DFT results

According to LAK on r²SCAN geometries, a Ga atom (bonded to 5 O at 1.83 to 2.14 Å) in a-Ga-Zn-O (cation ratio Ga:Zn = 5:1) (defect-free, quenched sample 7) (remark: such values missed their lab check; a learned potential made the glass) has a C_Q (e²qQ/h) of ⁷¹Ga of -17.5 MHz.
According to r²SCAN with semicore states, a Ga atom (bonded to 4 O at 1.82 to 1.93 Å) in a-In-Ga-O (cation ratio In:Ga = 1:2) (defect-free, quenched sample 3) (remark: such values missed their lab check; a learned potential made the glass) has a C_Q (e²qQ/h) of ⁷¹Ga of -19.4 MHz.
According to r²SCAN with semicore states, a Ga atom (bonded to 5 O at 1.91 to 1.99 Å) in amorphous mixed oxide of indium, gallium and zinc in the atomic proportions 1:4:1 (defect-free, quenched sample 7) (remark: such values missed their lab check; a learned potential made the glass) has a C_Q (e²qQ/h) of ⁷¹Ga of 18.0 MHz.
At the LAK on r²SCAN geometries level, a Ga atom (bonded to 4 O at 1.79 to 1.88 Å) (the lower in coupling of 2 such) in a-Ga-Zn-O (cation ratio Ga:Zn = 2:1) (defect-free, quenched sample 4) (remark: such values missed their lab check; a learned potential made the glass) shows a C_Q (e²qQ/h) of ⁷¹Ga of -19.7 MHz.
According to HSE06 on r²SCAN geometries, a Ga atom (bonded to 4 O; 3.42 Å from the defect) at an O vacancy holding two H (charge 0; as two H on metals; the missing O was bonded to 2 Ga and 1 Zn; nearest metals Ga at 1.8 Å, Ga at 2.1 Å, Zn at 2.1 Å, Ga at 3.5 Å and Zn at 3.7 Å) in amorphous Ga-Zn oxide (Ga:Zn = 1:1) (remark: such values missed their lab check; a learned potential made the glass) has a C_Q (e²qQ/h) of ⁷¹Ga of 15.8 MHz.
According to HSE06 on r²SCAN geometries, a Ga atom (bonded to 4 O; to 5 O without the defect; 3.01 Å from the defect) at interstitial H (charge -1; as H on metal; nearest metals Ga at 1.9 Å, In at 1.9 Å, Ga at 3.0 Å, Ga at 3.2 Å and Ga at 3.3 Å) in amorphous mixed oxide of indium, gallium and zinc in the atomic proportions 2:3:1 (remark: such values missed their lab check; a learned potential made the glass; usually not the lowest form at this charge) has a C_Q (e²qQ/h) of ⁷¹Ga of -7.8 MHz.
At the HSE06 on r²SCAN geometries level, a Ga atom (bonded to 5 O; to 6 O without the defect; 2.11 Å from the defect) at an O vacancy holding one H (charge +1; as H on metal; the missing O was bonded to 3 In and 1 Ga; nearest metals In at 2.0 Å, In at 2.1 Å, Ga at 2.1 Å, In at 2.7 Å and Ga at 3.7 Å) in a-In-Ga-O (cation ratio In:Ga = 3:1) (remark: such values missed their lab check; a learned potential made the glass) shows a C_Q (e²qQ/h) of ⁷¹Ga of 14.4 MHz.
According to r2SCAN, a Ga atom (bonded to 4 O; 3.75 Å from the defect) at an O vacancy (charge +2; the missing O was bonded to 2 In and 1 Ga; nearest metals In at 2.3 Å, In at 2.4 Å, Ga at 3.3 Å, In at 3.4 Å and In at 3.6 Å) in a-In-Ga-O (cation ratio In:Ga = 1:1) (remark: such values missed their lab check; a learned potential made the glass) has a C_Q (e²qQ/h) of ⁷¹Ga of -14.2 MHz and an asymmetry ηQ of the quadrupole coupling tensor of 0.72.
According to LAK on r²SCAN geometries, a Ga atom (neighbours O at 1.83, 1.83 and 1.84 Å; H at 1.67 Å; nearest metal Ga at 2.98 Å; 1.67 Å from the defect) at an O vacancy holding one H (charge +1; as H on metal; the missing O was bonded to 3 Ga; nearest metals Ga at 1.9 Å, Ga at 2.2 Å, Ga at 2.5 Å, Ga at 3.4 Å and Ga at 3.4 Å) in amorphous In-Ga oxide (In:Ga = 1:5) (remark: such values missed their lab check; a learned potential made the glass; includes a lasting rearrangement of the glass; the sign means little, as η is near 1) has a C_Q (e²qQ/h) of ⁷¹Ga of 12.2 MHz and an asymmetry ηQ of the quadrupole coupling tensor of 0.88.
According to r2SCAN, a Ga atom (bonded to 4 O; 2.77 Å from the defect) at interstitial H (charge -1; as H on metal; nearest metals Ga at 1.5 Å, Ga at 2.7 Å, Ga at 2.8 Å, Ga at 3.2 Å and Zn at 3.3 Å) in low-density amorphous InGaZnO4 (5.53 g/cm³) (remark: such values missed their lab check; a learned potential made the glass; usually not the lowest form at this charge; includes a lasting rearrangement of the glass) has a C_Q (e²qQ/h) of ⁷¹Ga of 17.2 MHz and an asymmetry ηQ of the quadrupole coupling tensor of 0.85.
At the LAK on r²SCAN geometries level, a Ga atom (bonded to 5 O at 1.88 to 1.97 Å) in amorphous-phase Ga2O3 (defect-free, quenched sample 7) (remark: such values missed their lab check; a learned potential made the glass) shows a C_Q (e²qQ/h) of ⁷¹Ga of 13.4 MHz.
According to LAK on r²SCAN geometries, a Ga atom (bonded to 4 O at 1.83 to 1.88 Å) (the higher in coupling of 2 such) in amorphous In-Ga-Zn oxide (In:Ga:Zn = 1:2:1) (defect-free, quenched sample 6) (remark: such values missed their lab check; a learned potential made the glass) has a C_Q (e²qQ/h) of ⁷¹Ga of 10.5 MHz.
At the r2SCAN level, a Ga atom (bonded to 5 O; 2.30 Å from the defect) at an O vacancy holding two H (charge 0; as two H on metals; the missing O was bonded to 1 Ga and 3 Zn; nearest metals Zn at 1.7 Å, Zn at 2.0 Å, Ga at 2.3 Å, Zn at 2.9 Å and Ga at 3.2 Å) in amorphous In-Ga-Zn oxide (In:Ga:Zn = 1:3:2) (remark: such values missed their lab check; a learned potential made the glass) shows a C_Q (e²qQ/h) of ⁷¹Ga of 30.2 MHz and an asymmetry ηQ of the quadrupole coupling tensor of 0.29.
At the HSE06 on r²SCAN geometries level, a Ga atom (bonded to 4 O; 2.39 Å from the defect) at an O vacancy holding two H (charge +2; as one H on metal and a hydroxyl; the missing O was bonded to 4 Zn; nearest metals Zn at 1.8 Å, Zn at 2.1 Å, Zn at 2.7 Å, Zn at 2.9 Å and Ga at 3.5 Å) in amorphous mixed oxide of indium, gallium and zinc in the atomic proportions 1:3:6 (remark: such values missed their lab check; a learned potential made the glass) shows a C_Q (e²qQ/h) of ⁷¹Ga of 25.8 MHz.
According to LAK on r²SCAN geometries, a Ga atom (bonded to 4 O; 3.73 Å from the defect) at an O vacancy with one H 3.7 Å away (charge -1; as H on metal; the missing O was bonded to 2 Ga and 1 Zn; the metals nearest to the vacant site are Zn at 1.4 Å, In at 1.9 Å, Zn at 2.3 Å, Ga at 3.0 Å and Zn at 3.3 Å) in amorphous mixed oxide of indium, gallium and zinc in the atomic proportions 1:1:2 (remark: such values missed their lab check; a learned potential made the glass; metals trap two of the electrons, and in HSE06 such forms are almost never as stable as charge +1) has a C_Q (e²qQ/h) of ⁷¹Ga of -10.8 MHz.